{"formula": "SrCu2F8", "sg": "C2/m, monoclinic", "xc": "HSE", "calculated E_gap [eV]": 3.47}
{"formula": "C10H8N2", "sg": "P21/c, monoclinic", "xc": "HSE", "calculated E_gap [eV]": 4.03}
{"formula": "TlSrLaCuO5", "sg": "P4mm", "xc": "r²SCAN", "calculated E_gap [eV]": 0.63}
{"formula": "KBa3NbO6", "sg": "R-3c, rhombohedral", "xc": "HSE", "calculated E_gap [eV]": 4.76}
{"formula": "K5NaO2Cl2", "sg": "Amm2, orthorhombic", "xc": "r2SCAN+rVV10", "calculated E_gap [eV]": 1.74}
{"formula": "Na2Cd(SO4)2 (sodium cadmium sulfate)", "sg": "C2/c, monoclinic", "xc": "HSE", "calculated E_gap [eV]": 6.00}
{"formula": "cubic argentous oxide", "xc": "HSE", "calculated E_gap [eV]": 1.14, "experimental value": "band gap 1.2 eV"}
{"formula": "La6BiSb3Te2", "sg": "C2/m, monoclinic", "xc": "r2SCAN+rVV10", "calculated E_gap [eV]": 0.00}
{"formula": "RbTmSeS", "sg": "R3m, rhombohedral", "xc": "HSE", "remark": "4f levels left out", "calculated E_gap [eV]": 2.88}
{"formula": "Li3Tl3PdO8", "sg": "R-3m", "xc": "HSE", "calculated E_gap [eV]": 2.28}
{"formula": "TlY(SO4)2", "sg": "P-3m1, trigonal", "xc": "HSE", "calculated E_gap [eV]": 6.64}
{"formula": "Cs3K3MgF8", "sg": "R-3m, rhombohedral", "xc": "HSE", "calculated E_gap [eV]": 6.59}
{"formula": "PdAu2Al6", "sg": "Immm", "xc": "r²SCAN", "calculated E_gap [eV]": 0.00}
{"formula": "Rb2TbYS4", "sg": "P2/m, monoclinic", "xc": "HSE", "remark": "4f levels left out", "calculated E_gap [eV]": 3.21}
{"formula": "Ba3Al4O9", "sg": "P-1, triclinic", "xc": "HSE", "calculated E_gap [eV]": 5.42}
{"formula": "C28H26N4O10S2", "sg": "P-1, triclinic", "xc": "HSE", "calculated E_gap [eV]": 2.63}
{"formula": "La2CuPtO6", "sg": "P21/c, monoclinic", "xc": "HSE", "calculated E_gap [eV]": 2.19}
{"formula": "Li4CaB10O16(OH)4", "sg": "Pnc2, orthorhombic", "xc": "HSE", "calculated E_gap [eV]": 6.85}
{"formula": "C4H10BClN2O", "sg": "P-1, triclinic", "xc": "HSE", "calculated E_gap [eV]": 6.86}
{"formula": "Mn2V4O9", "sg": "C2/c, monoclinic", "xc": "HSE", "calculated E_gap [eV]": 0.00}
{"formula": "Ca2(O2)Br3", "sg": "C2/m, monoclinic", "xc": "HSE", "calculated E_gap [eV]": 3.16}
{"formula": "Y3IrSn2", "sg": "Pnma, orthorhombic", "xc": "HSE", "calculated E_gap [eV]": 0.00}
{"formula": "(NH4)2VOF4", "sg": "Pna21, orthorhombic", "xc": "r2SCAN+U+rVV10", "calculated E_gap [eV]": 2.27}
{"formula": "TlAs2O6", "sg": "P-31m, trigonal", "xc": "HSE", "calculated E_gap [eV]": 2.17}
{"formula": "Cs2CaVBr6", "sg": "R-3m, rhombohedral", "xc": "HSE", "calculated E_gap [eV]": 4.13}
{"formula": "NH4VP2O7", "sg": "P21/c, monoclinic", "xc": "HSE", "calculated E_gap [eV]": 3.19}
{"formula": "La2Ni3Sn5", "sg": "Ibam, orthorhombic", "xc": "r²SCAN", "calculated E_gap [eV]": 0.00}
{"formula": "Li5MnI8", "sg": "Cmmm, orthorhombic", "xc": "HSE", "calculated E_gap [eV]": 0.33}
{"formula": "Ac6CrSi2S14", "sg": "P1, triclinic", "xc": "r2SCAN+rVV10", "calculated E_gap [eV]": 0.90}
{"formula": "Sr2Au4In2Al", "sg": "I4/mmm, tetragonal", "xc": "r²SCAN", "calculated E_gap [eV]": 0.00}
{"formula": "NpP2S6", "sg": "P42/m", "xc": "HSE", "calculated E_gap [eV]": 1.81}
{"formula": "La4Au3Sn", "sg": "Pmm2, orthorhombic", "xc": "r²SCAN", "calculated E_gap [eV]": 0.00}